dried non-crystalline SiO2 with strained, surface-exposed Si and free OH at an areal density of 1.4 nm⁻², intact adsorbed CoCp(CO)2, adsorption density 0.69 nm⁻²; r2SCAN on r2SCAN+rVV10 geometries (remark: one small patch, and a learned potential made the glass; the surface is metastable, as it has a lower form; at best metastable, as a reacted form is lower); shift of the vacuum level by the adsorbate (relative to the adsorbate-free surface): -1.08 eV